antipolar Pbca polymorph of ZrO2 containing 12.5% yttrium in its cation sublattice and 6.25% fluorine in its anion sublattice, zero pressure, one Zr28Y4O60F4 SQS by HSE06 on r2SCAN+rVV10 geometries (remark: not checked against measurements) → ΔE relative to the polar Pca2_1 phase -6.5 meV per formula unit
Si-doped m-ZrO2 (space group P21/c), 3.12 cat.% Si, with uncompensated O vacancies at 1.56% of O sites, zero pressure, one Zr31SiO63 SQS by DFT-PBEsol (remark: not checked against measurements) → ΔE relative to the polar Pca2_1 phase -32.6 meV per formula unit
orthorhombic antipolar Hf0.5Zr0.5O2 (space group No. 61, Pbca) containing cobalt on 6.25% of its cation sites and charge-balancing oxygen vacancies on 3.12% of its O sites, zero pressure, one Hf15Zr15Co2O62 SQS by DFT-PBEsol (remark: not checked against measurements) → ΔE relative to the polar Pca2_1 phase -11.6 meV per formula unit
silicon-doped Hf0.5Zr0.5O2, antipolar orthorhombic phase (Pbca), dopant concentration 6.25% of cation sites, zero pressure, one Hf15Zr15Si2O64 SQS by DFT-r2SCAN (remark: not checked against measurements) → ΔE relative to the polar Pca2_1 phase 25.3 meV per formula unit
co-substituted orthorhombic HfO2 (space group Pbcn, No. 60) with cation-site occupancies of 12.5% Al and 6.25% Ti and 3.12% of the O sublattice unoccupied to balance the charge, zero pressure, one Hf26Al4Ti2O62 SQS by DFT-PBEsol (remark: not checked against measurements; the polar phase is strongly distorted) → ΔE relative to the polar Pca2_1 phase 12.5 meV per formula unit
non-polar orthorhombic (Pbcn) HfO2 with Ce on 6.25% of the cation sites, with the dopants filling adjacent cation planes in turn, normal to the polar phase's c axis, unstrained Hf30Ce2O64 supercell by DFT-r2SCAN (remark: not checked against measurements) → ΔE relative to the polar Pca2_1 phase 21.1 meV per formula unit
P42/nmc-phase ZrO2 whose cation sites are 6.25% Ga and whose O sites are 1.56% vacant, the vacancies compensating the dopant, zero pressure, one Zr30Ga2O63 SQS by r2SCAN+rVV10 (remark: this method missed its lab check) → ΔE relative to the polar Pca2_1 phase -5.0 meV per formula unit
t-HfO2 (space group P42/nmc) co-doped with 6.25% Y and 6.25% Sc on cation sites plus 3.12% compensating V_O per O site, zero pressure, one Hf28Y2Sc2O62 SQS by DFT (LDA) (remark: the same calculation in r2SCAN+rVV10 missed its lab check; the tetragonal cell is distorted, and is tetragonal only on average) → ΔE relative to the polar Pca2_1 phase -17.0 meV per formula unit